DFT-r2SCAN predicts that an O atom (bonded to 1 Ga and 3 Zn; 3.66 Å from the defect) at an O vacancy holding one H (charge -1; as H on metal; the missing O was bonded to 2 In, 1 Ga and 1 Zn; nearest metals In at 1.6 Å, In at 2.0 Å, Zn at 2.2 Å, Ga at 3.3 Å and Ga at 3.4 Å) in InGaZnO₄ (amorphous) (remark: such values missed their lab check; a learned potential made the glass; metals trap two of the electrons, and in HSE06 such forms are almost never as stable as charge +1) has a C_Q (e²qQ/h) of ¹⁷O of -3.62 MHz and an EFG tensor asymmetry of 0.67. DFT-PBEsol predicts that the band of the symmetric C-H stretch of CH3 bonded to C (mixed with the antisymmetric C-H stretch of CH3 bonded to N; one mode per cell) at the reacting site after the step O-H* + O-Hf(NEtMe)3* → (O)2Hf(NEtMe)2* + HNEtMe (earlier: Hf(NEtMe)4 binds at O-H and loses NEtMe as HNEtMe) on amorphous SiO2 with 4.1 OH per nm² (1.5 nm² cell) (remark: not checked against measurements; one small patch, and a learned potential made the glass; the product may have lower forms; rough, from few k-points) has an IR band intensity per simulation cell (sum over both field directions parallel to the surface) of 21 km/mol.